formula  case  functional  remark  pre-reaction IR intensity summed over their stretching modes, with the field perpendicular to the surface [km/mol]
Si(110) slab with H atoms on the remaining surface sites  those unreacted Si-H bonds that were held in place (9 per cell) around the step SbH3(g) → SbH2* + H* (at two bonded surface atoms (bare Si and bare Si)), 1.3 nm² surface cell  finite-field PBEsol  not checked against measurements; each bond is taken as a local mode  67